DFT results

FeRu<sub>3</sub> in Pm-3m, No. 221 (double counting: fixed, bands: pbesol, kelvin: 600) was studied in PBEsol+DMFT at 600 K with a fixed double counting, where its proportion of states on the magnetic ions at the poorer edge of the DMFT band gap, defined as 0 if the gap is absent or set by a broad band equals 0.00 %.
Within r2SCAN+rVV10, CrCu<sub>4</sub>Se<sub>5</sub> in P-3m1, No. 164 (remark: the magnetic order is undecided) is found to have a maximum local magnetic moment of 2.97 μB, a saturation magnetisation μ_0M_s of 0.18 T, an absolute value of the spin polarization at E<sub>F</sub> of 11 % and an energy of the lowest non-ferromagnetic order relative to the ferromagnetic state of 0.0 meV per magnetic atom.
Fe<sub>3</sub>Mo<sub>4</sub>Si<sub>5</sub> in Amm2, No. 38 was studied in r2SCAN meta-GGA, where its heat of formation equals -0.30 eV per atom.
FeMn<sub>3</sub>ScTi in C2/m, No. 12 was studied in r2SCAN meta-GGA, where its maximum local magnetic moment equals 2.93 μB, its saturation magnetisation μ_0M_s equals 0.48 T and its absolute value of the spin polarization at E<sub>F</sub> equals 13 %.